First-principles data

DFT-r2SCAN run on SrSeF6 in Fm-3m finished: enthalpy of formation = -2.60 eV per atom
DFT-r2SCAN run on Li7Pt2As3 in P-3m1, No. 164 finished: magnetic moment per atom = 0.00 μ_B/atom
r2SCAN+U run on Cd2CoO4 in Fd-3m, No. 227 finished: cell volume per atom = 12.7 Å³/atom
r2SCAN+rVV10 run on Nb4O9I2 in C2/m, No. 12 finished: magnetic moment per atom = 0.00 μ_B/atom